{"formula": "amorphous InGaZnO4 of low density (5.24 g/cm³)", "case": "O atom (bonded to 2 In and 1 Zn; to 1 In and 2 Zn without the defect; 2.77 Å from the defect) at an O vacancy holding one H (charge -1; as H on metal; the missing O was bonded to 1 In and 2 Zn; nearest metals In at 1.7 Å, Zn at 1.8 Å, Zn at 1.9 Å, Zn at 2.5 Å and Zn at 3.2 Å)", "xc": "LAK on r²SCAN geometries", "remark": "such values missed their lab check; a learned potential made the glass; metals trap two of the electrons, and in HSE06 such forms are almost never as stable as charge +1", "¹⁷O C_Q [MHz]": 5.72}